First-principles data

formula, case, theory, remark, result
"Si0.5Ge0.5(100)-(2×1), with one Cl on each dimer atom", "etch step (*Ge)(*Si)(*SiCl)GeCl + HCl(g) → (*Ge)(*Si)GeCl2 + *SiHCl (HCl breaking the Ge-Si dimer bond), at the Ge that starts bonded to Cl at 2.16, Si at 2.41, Si at 2.47 and Ge at 2.44 Å, whose 2.47 Å bond breaks, 1.22 nm² cell", HSE06-D3(BJ)//r2SCAN+rVV10 with a ωB97M-V cluster correction, r2SCAN+rVV10 missed its lab check on barriers; a lower path may exist; one random arrangement of the alloy, ΔE‡ relative to the adsorbed reactants 2.17 eV; ΔETS vs. isolated reactants 2.01 eV; reverse activation barrier 1.97 eV; overall activation energy (maximum energy increase from any state to any subsequent state) 2.17 eV
β-Si3N4(0001) with 6.0 OH/nm² and 6.0 NH/nm², "reaction O-H* + Ru(EtCp)(dmpd) → O-Ru(EtCp)* + Hdmpd (Ru(EtCp)(dmpd) = (2,4-dimethylpentadienyl)(ethylcyclopentadienyl)ruthenium), simulation cell cross-section 1.50 nm²", optB88-vdW//r2SCAN+rVV10, r2SCAN+rVV10 missed its lab check on barriers; the slab has a lower form, transition-state energy relative to the adsorbed state 0.97 eV; saddle-point energy relative to the isolated reactants -0.17 eV